MS-PBEl predicts that ZrAuAl2 in P4/mmm has a density of states within about 0.2 eV of the Fermi level of 0.387 states/eV per atom and a mean Fermi velocity of 6.355 10⁵ m/s.
MS2 predicts that L12 Co3Nb in Pm-3m, No. 221 has a density of states within about 0.2 eV of the Fermi level of 0.637 states/eV per atom and a mean Fermi velocity of 3.105 10⁵ m/s.
rMS-RPBEl predicts that rock salt gallium telluride (-3% uniaxial deformation along [111], cell otherwise fixed) has a density of states within about 0.2 eV of the Fermi level of 0.379 states/eV per atom, a mean Fermi velocity of 11.97 10⁵ m/s, an energy relative to the unstrained cell of 3.696 meV/atom and a uniaxial stress, positive in tension of -2.041 GPa.
DFT (PBEsol) predicts that C3GeSi4 in Pmm2, No. 25 (at p = 6 GPa) has a density of states within about 0.2 eV of the Fermi level of 0.100 states/eV per atom.
DFT (PBEsol) gives As2PdPt2 in R-3m, No. 166 a density of states within about 0.2 eV of the Fermi level of 0.386 states/eV per atom, a shear modulus (Hill average) of 36.98 GPa, a Young's modulus (Hill average) of 103.0 GPa, an elastic constant C11 of 201.4 GPa, an elastic constant C12 of 140.6 GPa and an elastic constant C13 of 123.6 GPa.
DFT (PBEsol) predicts that TiS in P63/mmc (+3% shear strain between [11-20] and [1-100]) has a density of states within about 0.2 eV of the Fermi level of 0.538 states/eV per atom, a mean Fermi velocity of 2.760 10⁵ m/s, an energy relative to the unstrained cell of 2.318 meV/atom and a shear stress of 1.963 GPa.
DFT (PBEsol) predicts that Ba2Sb in I4/mmm, No. 139 (-1.5% uniaxial deformation along [110], cell otherwise fixed) (remark: doubtful) has a density of states within about 0.2 eV of the Fermi level of 0.696 states/eV per atom.
LDA+U gives PtSiSn2Sr in I4mm, No. 107 a density of states within about 0.2 eV of the Fermi level of 0.276 states/eV per atom.
vdW-DF-C09 predicts that Au2PdTi in Pmmn, No. 59 has a density of states within about 0.2 eV of the Fermi level of 0.647 states/eV per atom.
DFT (PBEsol) predicts that ruthenium aluminide in P4/mmm, No. 123 has a density of states within about 0.2 eV of the Fermi level of 0.781 states/eV per atom, a mean Fermi velocity of 5.606 10⁵ m/s, a Drude plasma energy (mean over directions) of 7.892 eV, a resistivity times mean free path, ρλ (mean over directions) of 5.533 10⁻¹⁶ Ω m², a Drude plasma energy (in the basal plane) of 7.868 eV and a Drude plasma energy (along c) of 7.857 eV.
SOGGA predicts that Nb3Pt2Ti3 in Pmm2, No. 25 has a density of states within about 0.2 eV of the Fermi level of 0.662 states/eV per atom.
vdW-DF3-opt1 gives AgSn4 in I4/mmm, No. 139 (remark: doubtful) a density of states within about 0.2 eV of the Fermi level of 0.494 states/eV per atom.
hybrid DFT (HSE06) predicts that HfNi2P2 in P-3m1, No. 164 (constrained to the TaNi2P2 lattice) has a density of states within about 0.2 eV of the Fermi level of 0.376 states/eV per atom.
r2SCAN-L gives diamond-cubic germanium in Fd-3m, No. 227 a density of states within about 0.2 eV of the Fermi level of 0.007 states/eV per atom.
DFT-LDA predicts that Al2Cu3 in I4/mmm, No. 139 has a density of states within about 0.2 eV of the Fermi level of 0.238 states/eV per atom.
TM gives La2CoRh2Ni in C2/m (-0.8% uniaxial strain along [010]) a density of states within about 0.2 eV of the Fermi level of 0.768 states/eV per atom.